Simulation summary

Formula; Symmetry; Case; Theory; Result
Sc3MgCu4; Im-3m; -; r2SCAN; formation energy -0.20 eV per atom
AlTi2O5; Cmcm; -; r2SCAN; "density 3.88 g/cm³; energy above competing phases 28 meV/atom; cohesive energy 6.65 eV/atom; states at Fermi level 0.26 per eV per atom"
Ta3Au4(001) slab; I4/mmm; -; r2SCAN; work function 4.15 eV
PtGe2O6; P42/mnm; interstitial copper (Cu_i); the study of a defect (r²SCAN, against HSE06's band edges); "defect's formation energy in mid-gap, under the growth that favours it 4.29 eV; mid-gap cost of interstitial Cu from its element 3.41 eV"